Calculated properties

With optB88-vdW//rev-vdW-DF2, we obtain for the reaction Mo(CO)2* → Mo(CO)* + CO* on Si-terminated tetragonal MoSi2(112) (remark: this method puts whole depositions too far uphill) an energy change of the surface reaction, each species adsorbed on its own of 1.20 eV.

Calculations on SiH$_{2}$I$_{2}$ on β-Si$_{3}$N$_{4}$(0001) (6.0 F/nm², 6.0 NH/nm²) (coverage 0.67 × 10¹⁴ cm⁻², molecular state) with r2SCAN+rVV10 yield a net Bader charge of the adsorbate of 0.05 e and a change in vacuum level on adsorption of 0.08 eV.

Calculations on Cu(111)-supported Rh3 cluster (lowest total energy among the structures sampled, no cluster-surface reaction) with RPBE (remark: the same calculation in r2SCAN+rVV10 missed its lab check) yield an average adatom–adatom binding energy per atom of the cluster, isolated-adatom reference (positive = attractive) of 0.70 eV, a single-atom removal energy, referenced to an isolated adatom on the surface of 1.19 eV, an energy per atom relative to the bulk metal of 1.31 eV and a cohesive energy per atom of the adsorbed cluster, including its bonding to the surface, vs. free atoms (positive = bound) of 3.68 eV.

Calculations on c-C5H6/Al$_{3}$Sc(111) (Al/Sc-terminated) with rev-vdW-DF2 yield a nearest surface Sc distance from adsorbate C of 2.45 Å, a nearest surface Al distance from adsorbate C of 2.30 Å and a longest carbon-carbon bond length in the adsorbate of 1.54 Å.

With r2SCAN + T-matrix and Boltzmann transport, we obtain for a substitutional Y atom (YC) in cubic diamond (C) (defect charge -1, carrier-phonon scattering not included) (remark: this method missed its lab check on dopants that give free carriers) a lattice thermal conductivity (LTC) with 1 × 10^17 defects/cm^3 at T = 300 K of 2310 W/(m K), a phonon thermal conductivity at 300 K and a defect density of 1 × 10¹⁸ cm⁻³ of 2140 W/(m K), a phononic thermal conductivity at 300 K with 1 × 10¹⁹ defects per cubic centimetre of 1360 W/(m K) and a κ$_{L}$ at 300 K with 1 × 10²⁰ defects/cm³ of 386 W/(m K).

Calculations on H$_{3}$PO$_{4}$-induced splitting of Al(OH)$_{2}$(H$_{2}$O)-SbH$_{2}$ (AlSb model cluster) at its Al–Sb bond under aqueous conditions (3 additional explicit water molecules, 1 M etchant, pathway in which the metal first binds the incoming group) with ωB97M-V/C-PCM//B3LYP-D4 (remark: this method missed its lab check; includes the metal's uptake of water; the metal may hold too few waters) yield a G$_{rel}$ of the product complex (25 °C, reference: infinitely separated reactants) of -104.4 kJ mol⁻¹.

With HSE06 on r2SCAN geometries, we obtain for an O atom (neighbours Ga at 1.86 Å (which has 3 O), In at 2.13 Å (5 O), In at 2.21 Å (5 O); 1.88 Å from the defect) at an O vacancy holding one H (charge -1; as H on metal; the missing O was bonded to 3 In and 1 Ga; nearest metals Ga at 1.3 Å, In at 1.7 Å, In at 2.6 Å, In at 2.6 Å and In at 3.7 Å) in amorphous In-Ga-O with In:Ga = 3:1 (remark: such values missed their lab check; a learned potential made the glass; metals trap two of the electrons, and in HSE06 such forms are almost never as stable as charge +1; the sign means little, as η is near 1) a ¹⁷O C_Q of 4.14 MHz and an asymmetry η$_{Q}$ of the quadrupole coupling tensor of 0.89.

With transition-state theory on r2SCAN+rVV10, we obtain for (cyclopentadienyl)tris(dimethylamido)hafnium adsorbed on a full inhibitor layer of methanethiol (bound by MeSH → CH3S* + ½ H2; 8.1 per nm²) on clean (110) surface of tungsten (A = 1.48 nm², P = 10 Pa) (remark: not checked against measurements; with estimated vibrations) a lg θ$_{eq}$ for molecular adsorption at 250 °C, with no reactions considered of -8.9.